ordered Sc0.5Ga0.5N (R-3m, #166), on the lattice of ScAlN2
functional: PET-OMat-S (machine-learned potential)
remark: without LO-TO splitting
highest Γ-point phonon frequency: 667 1/cm

ScGaO3 (C2/m, #12)
functional: SevenNet-l3i5 (machine-learned potential)
remark: without LO-TO splitting
highest Γ-point phonon frequency: 692 1/cm

InGaPAs (P-4m2), +0.75% biaxial strain in the (001) plane
functional: GFN1-xTB (tight binding)
remark: without LO-TO splitting
highest Γ-point phonon frequency: 345 1/cm

moncheite (platinum ditelluride), +2% uniaxial strain along [0001]
functional: rev-vdW-DF2
remark: without LO-TO splitting
highest Γ-point phonon frequency: 164 1/cm

ReSTe (P-6m2, #187)
functional: PBE+D3(BJ)
remark: without LO-TO splitting
highest Γ-point phonon frequency: 368 1/cm

ordered InP0.5As0.5 (P-4m2, #115)
functional: GFN1-xTB (tight binding)
remark: without LO-TO splitting
highest Γ-point phonon frequency: 337 1/cm

In2SbCl (Pmn21), -2% uniaxial strain along [010]
functional: PET-OMat-S (machine-learned potential)
remark: without LO-TO splitting
highest Γ-point phonon frequency: 201 1/cm

Ni2Cu2CdGe (P-6m2, #187)
functional: PET-OMat-S (machine-learned potential)
remark: without LO-TO splitting
highest Γ-point phonon frequency: 257 1/cm

Al4Ga3Sb5As2 (R3m)
functional: PET-OMat-S (machine-learned potential)
remark: without LO-TO splitting
highest Γ-point phonon frequency: 324 1/cm

Zn4S3Se (P3m1)
functional: GGA-PBEsol
remark: without LO-TO splitting
highest Γ-point phonon frequency: 335 1/cm

Th2Cu (I4/mcm, #140)
functional: PET-OMat-S (machine-learned potential)
remark: without LO-TO splitting
highest Γ-point phonon frequency: 132 1/cm

TaSiC2 (P6_3mc, #186)
functional: MACE-MPA-0 (machine-learned potential)
remark: without LO-TO splitting
highest Γ-point phonon frequency: 611 1/cm